Calculations on an O atom (bonded to 2 In and 1 Ga; 3.40 Å from the defect) at interstitial H (charge -1; as H on metal; nearest metals Ga at 1.5 Å, Ga at 3.6 Å, Ga at 3.6 Å and Zn at 3.9 Å) in low-density a-InGaZnO4 (ρ = 4.75 g/cm³) with HSE06 on r2SCAN geometries (remark: such values missed their lab check; a learned potential made the glass; usually not the lowest form at this charge; the sign means little, as η is near 1) yield a nuclear quadrupole coupling constant C_Q of ¹⁷O of -4.31 MHz.